[PBEsol] Ta2MoWSi2C6 (Cm): mean atomic volume = 12.2 Å3/atom
[vdW-DF-cx] Ca3MgN (Pm-3m), Fe(Mg), 1 in 8: density of states within about 0.4 eV of the Fermi energy = 0.769 states/eV per atom, spin polarisation near the Fermi level = -13.09 %, M_tot per cell = 2.718 μ_B, largest local spin magnetic moment μ_spin = 3.037 μ_B
[r²SCAN] MoReS3Se (P2/m): density of states within about 0.4 eV of the Fermi energy = 0.413 states/eV per atom
[HSE06] Ba2Zn4In3Sn (P-4m2), Li substituting for Zn (site 2 of 3), 1 in 16: substitution energy = -0.06 eV
[r²SCAN] Ga3Bi (0001) surface (P63/mmc), 6.9 Å film: surface energy γ = 0.43 J m⁻²
[rev-vdW-DF2] MgLa2Ir3Ge4 (P-4m2), Cd(Mg), 1 in 4: density of states within about 0.4 eV of the Fermi energy = 0.582 states/eV per atom
[GAM] H2V2O5 (C2/m), (100) surface, 17.9 Å film (remark: doubtful: it includes the strain energy of another functional's geometry): surface energy γ = 0.13 J m⁻²
[LDA] NaAuS (P63/mmc), Vac(S)^0, 24-atom cell: largest local spin magnetic moment μ_spin = 0.000 μ_B
[PBEsol] MgHfSn2 (R-3m), (10-10) surface, 3.8 Å film: vacuum work function = 4.12 eV
[PBEsol] Cu2AlBS4 (I-4), Zn(Al), 1 in 4 (remark: doubtful: the moment doesn't fit the electron count, so bands are partly filled on this k-mesh): calculated largest Eg near the Fermi energy = 1.863 eV, calculated ε(lowest unoccupied) − ε(highest occupied) = 0.000 eV
[PBEsol] LaTiPO (P4/nmm), As(P), 1 in 8: density of states within about 0.4 eV of the Fermi energy = 0.512 states/eV per atom
[PBEsol] CsRhSe2 (11-20) surface (R3m), 5.8 Å film: electron affinity χ = 2.95 eV
[r²SCAN+D3(BJ)] Al2Se5 (C2/m): unit-cell parameter a = 12.76 angstrom, lattice parameter b = 3.774 angstrom, cell parameter along the c axis = 9.010 angstrom
[PBEsol] In5AlP6 (Pmm2), Mg(In) (site 2 of 3), 1 in 10: substitution energy = 0.22 eV
[r²SCAN] Zr5In3 (P63/mcm): unit-cell parameter a = 8.535 angstrom, cell parameter along the c axis = 5.838 angstrom
[LDA] TiNbVIr (110) surface (F-43m), 6.5 Å film (remark: doubtful: it includes the strain energy of another functional's geometry): surface energy γ = 3.08 J m⁻²